Computed values

hexagonal gold rhodium oxide AuRhO2 in P63/mmc, no. 194, (10-10) surface, slab thickness = 13.3 Å; HSE; calculated band gap: 1.0 eV
hexagonal VNbCSn in P-6m2, no. 187, (11-20) surface, slab thickness = 6.3 Å; HSE12; calculated band gap: 0.0 eV
Ta-Ru compound TaRu3, (0001)-oriented slab, thickness: approx. 9 Å; HSE; calculated band gap: 0.0 eV
monoclinic ordered W0.5Mo0.5O3 in Pm, no. 6, 2D sheet, 2 layers thick; rev-vdW-DF2; calculated band gap: 0.7 eV
hexagonal lanthanum palladium nickel antimonide La2PdNiSb2 in P-6m2, no. 187, (11-20) surface, slab thickness = 4.5 Å; vdW-DF2; calculated band gap: 0.2 eV
hexagonal Zr-Rh-Ga compound Zr3RhGa5 in P-62m, no. 189, (10-10) surface, slab thickness = 22.9 Å; HISS; calculated band gap: 0.0 eV
triclinic AuN2Se in P-1, no. 2; HSE06+D3(BJ); calculated band gap: 1.9 eV
TiCoAl in P63/mmc, (10-10) surface, 3.6 Å film; r²SCAN; calculated band gap: 0.0 eV